Simulation summary

According to r²SCAN, AgPdSbO4 in Imma has an energy spacing of the two uppermost valence bands of 0.41 eV. According to r²SCAN+rVV10, C12H12N2S2 in P21/c has an energy spacing of the two uppermost valence bands of 0.00 eV. At the r²SCAN+rVV10 level, C4H10N8NiS2 in C2/c shows an energy spacing of the two uppermost valence bands of 0.00 eV. According to r²SCAN+rVV10, TmInSnCl6 in P312 has an energy spacing of the two uppermost valence bands of 0.89 eV. At the r²SCAN+rVV10 level, CdGa2Br6 in C2/c shows an energy spacing of the two uppermost valence bands of 0.04 eV. According to r²SCAN, Ba3Cu2Sc2O5S2 in I4/mmm has an energy spacing of the two uppermost valence bands of 0.00 eV. According to r²SCAN+rVV10, MgGaAlTeSe3 in P1 has an energy spacing of the two uppermost valence bands of 0.13 eV. At the r²SCAN+rVV10 level, C6H13NO4 in P2/c shows an energy spacing of the two uppermost valence bands of 0.00 eV. At the r²SCAN level, Cs3Mo2O6F3 in P63/mmc shows an energy spacing of the two uppermost valence bands of 0.00 eV. At the r²SCAN+rVV10 level, SiH2Cl6 in C2/c shows an energy spacing of the two uppermost valence bands of 0.00 eV. According to r²SCAN+rVV10, Tl3ICl2 in Immm has an energy spacing of the two uppermost valence bands of 0.70 eV. According to r²SCAN+rVV10, C16H18Cl2N2Pd in P-1 has an energy spacing of the two uppermost valence bands of 0.01 eV. According to r²SCAN, Cu3SbS3 in P212121 has an energy spacing of the two uppermost valence bands of 0.00 eV. According to r²SCAN+rVV10, C10H4Cl2N2S in P-1 has an energy spacing of the two uppermost valence bands of 0.19 eV. According to r²SCAN, Sr4WN4Cl2 in P21/m has an energy spacing of the two uppermost valence bands of 0.00 eV. At the r²SCAN level, Li2YBiS4 in P2/m shows an energy spacing of the two uppermost valence bands of 0.93 eV. At the r²SCAN level, PrDyS3 in Pnma shows an energy spacing of the two uppermost valence bands of 0.00 eV. At the r²SCAN level, Sr2CeCu2Se5 in C2/m shows an energy spacing of the two uppermost valence bands of 0.00 eV. At the r²SCAN+rVV10 level, CaYBiSe4 in P2/m shows an energy spacing of the two uppermost valence bands of 0.55 eV. According to r²SCAN, Lu2MoO6 in C2/c has an energy spacing of the two uppermost valence bands of 0.20 eV. According to r²SCAN, AcH3F6 in R3m has an energy spacing of the two uppermost valence bands of 0.14 eV. At the r²SCAN+rVV10 level, Ca2PbCl6 in P-31m shows an energy spacing of the two uppermost valence bands of 0.62 eV. According to r²SCAN, KScH2As2O8 in C2/c has an energy spacing of the two uppermost valence bands of 0.00 eV. According to r²SCAN, NaBeVO4 in I-4 has an energy spacing of the two uppermost valence bands of 0.00 eV. According to r²SCAN+rVV10, C17H12ClN3O5 in P-1 has an energy spacing of the two uppermost valence bands of 0.00 eV. According to r²SCAN, Li4Tb3ErS8 in R-3m has an energy spacing of the two uppermost valence bands of 0.06 eV. According to r²SCAN+rVV10, Cs2BaI2Cl2 in I4/mmm has an energy spacing of the two uppermost valence bands of 0.00 eV. At the r²SCAN level, Na2LiAlAs2 in Ibam shows an energy spacing of the two uppermost valence bands of 0.00 eV. At the r²SCAN level, Ba3SnGe2O8 in P-3m1 shows an energy spacing of the two uppermost valence bands of 1.95 eV. At the r²SCAN+rVV10 level, BOS in P1 shows an energy spacing of the two uppermost valence bands of 2.64 eV. According to r²SCAN+rVV10, AlSbI6 in C2/m has an energy spacing of the two uppermost valence bands of 0.00 eV. At the r²SCAN level, Ca2ScF7 in P21/c shows an energy spacing of the two uppermost valence bands of 0.00 eV.